formula & symmetry & method & result \\
\hline
Zn3CdIn2P2N8 & P1 & r2SCAN meta-GGA & Cd–neighbour distance averaged over the 4 closest atoms 2.210 angstrom \\
Sr$_4$CdHgAs$_4$ & No. 8 & HSE06 hybrid DFT & Cd–neighbour distance averaged over the 4 closest atoms 2.775 angstrom; Hg–neighbour distance averaged over the 4 closest atoms 2.794 angstrom \\
Ba$_2$Mg$_3$CdGe$_4$ & No. 21 & DFT (PBEsol) & Cd–neighbour distance averaged over the 4 closest atoms 2.812 angstrom \\
ZnCd$_3$Hg$_2$Se$_4$Te$_2$ & No. 8 & r2SCAN meta-GGA & Cd–neighbour distance averaged over the 4 closest atoms 2.693 angstrom; Zn–neighbour distance averaged over the 4 closest atoms 2.584 angstrom \\
Cd$_3$HgZnSTe$_4$ & No. 8 & r2SCAN meta-GGA & Cd–neighbour distance averaged over the 4 closest atoms 2.801 angstrom; Hg–neighbour distance averaged over the 4 closest atoms 2.742 angstrom \\
BeZnCd2SeTe3 & Amm2 & r2SCAN meta-GGA & Cd–neighbour distance averaged over the 4 closest atoms 2.768 angstrom \\
MgZnCdSe$_2$Te & No. 1 & DFT (PBEsol) & Cd–neighbour distance averaged over the 4 closest atoms 2.696 angstrom \\
MgCdSe$_2$ & No. 8 & HSE06 hybrid DFT & Cd–neighbour distance averaged over the 4 closest atoms 2.658 angstrom; Mg–neighbour distance averaged over the 4 closest atoms 2.580 angstrom \\